r2SCAN+rVV10 run on Cs6OBr4 [R-3c] finished: m_e* = 0.40 m_e
r2SCAN run on Ba6AgIn2N [P21/c] finished: DOS(E_F) = 0.42 per eV per atom
r2SCAN run on Sc6Te2S [C2/m] finished: 3d-projected electron count per Sc site in the occupied bands = 2.0, band center ε_3d − E_F of occupied Sc states = -1.59 eV, 5s-projected electron count per Te site in the occupied bands = 1.7, band center ε_5s − E_F of occupied Te states = -12.86 eV, 5p-projected electron count per Te site in the occupied bands = 4.5, band center ε_5p − E_F of occupied Te states = -4.65 eV
r2SCAN+U run on ZnCoP2O7 [P2_1/c] finished: main component V_zz of the EFG tensor at Zn = 7.03 ×10²¹ V/m², EFG asymmetry parameter η at the Zn site = 0.08, size of the Zn NMR quadrupolar coupling C_Q = 20.7 MHz, highest Zn NQR frequency = 6.21 MHz, main component V_zz of the EFG tensor at Co = 8.72 ×10²¹ V/m², EFG asymmetry parameter η at the Co site = 0.59